DFT results

Q: What does HSE06 hybrid DFT give for Be on Ga's site next to interstitial F in wurtzite GaN in P63mc (charge -1, spin 1/2, about Cs symmetry, nucleus: Ga with 4 N at 1.96 to 1.97 Å, 2.46 Å from the atom with the most spin)?
A: The quadrupole coupling eQVzz/h of ⁶⁹Ga is 5.64 MHz, the field-gradient asymmetry η is 0.51, the net spin on the atom (in its Voronoi cell) is 0.003 electrons, the net s spin on the atom (in its PAW sphere) is -0.005 electrons, the net p spin on the atom (in its PAW sphere) is -0.005 electrons and the net d spin on the atom (in its PAW sphere) is 0.008 electrons.

Task: estimate the r2SCAN on HSE06 geometries result for Re substituting for Ga (Re_Ga) in β-Ga2O3 (charge +2, spin 1, on the Ga site with 6 O at a mean 2.00 Å, about C1 symmetry, nucleus: Ga with 6 O at 1.90 to 2.18 Å, 3.14 Å from the atom with the most spin).
Answer: quadrupole coupling eQVzz/h of ⁶⁹Ga 11.9 MHz and net spin on the atom (in its Voronoi cell) 0.013 electrons